Computed values

compound & space group & system & method & N–O bond length at the defect [Å] \\
\hline
bixbyite In2O3 & Ia-3 & N on O's site, charge +3, C1 symmetry & RPBE at r²SCAN's lattice & 1.282 \\
zincite (ZnO) & - & pair made of zinc-site silver and oxygen-site nitrogen, charge state +2, C1 symmetry, close to Cs & HSE06 at r²SCAN's lattice & 1.250 \\
HfZrO₄ & Pc, no. 7 & pair made of hafnium-site gallium and oxygen-site nitrogen, polar orthorhombic phase, alternating Hf and Zr (001) planes, +1 charge state, 3-fold coordinated O site, C1 symmetry & PBEsol at r²SCAN's lattice & 1.377 \\